First-principles data

Calculations on the Cr interstitial in MgZnSe2 (P-4m2, #115) (chemically ordered alloy) with DD-RSH-CAM yield a d_min(Cr–Se), q = +2 of 2.65 Å and a d_min(Cr–Se), q = +1 of 2.55 Å. With DFT (r2SCAN), we obtain for interstitial Cr in Zn4SeS3 (P-43m) (an ordered alloy) a d_min(Cr–Se), q = +2 of 2.63 Å and a d_min(Cr–S), q = 0 of 2.33 Å.